r2SCAN-L predicts that ordered NbMnNiAl₀.₇₅Ga₀.₂₅ (space group P4̄3m) (remark: doubtful: it includes the strain energy of another functional's geometry) has an excess enthalpy over a mechanical mixture of F4̄3m NbMnNiAl and F4̄3m NbMnNiGa of -0.189 meV atom⁻¹.